Task: estimate the r²SCAN+rVV10 result for the band of the rock of CH3 bonded to N (mixed with the rock of CH3 bonded to C; the higher in wavenumber of 2 such; one mode per cell) at the reacting site after the step Si-H* + Hf(NEtMe)4 → Si-NEtMe* + HfH(NEtMe)3 on Si(100)-(2×1), with one H on each dimer atom (1.2 nm² cell) (remark: not checked against measurements; this method's intensities are noisy on Si and Ge, and weak ones by twofold or more; the product may have lower forms).
Answer: per-cell infrared absorption intensity for light polarized normal to the surface 4.4 km/mol

Q: What does r²SCAN+rVV10 give for the band of the symmetric C-H stretch of CH3 bonded to N (2 modes per cell) at the reacting site after the step O-H* + Mo(NtBu)2(NMe2)2 → O-Mo(NtBu)2(NMe2)* + HNMe2 on α-cristobalite SiO2(101) with 4.9 single silanols per nm² (1.6 nm² cell) (remark: not checked against measurements; the product may have lower forms)?
A: The per-cell infrared absorption intensity for light polarized normal to the surface is 31 km/mol.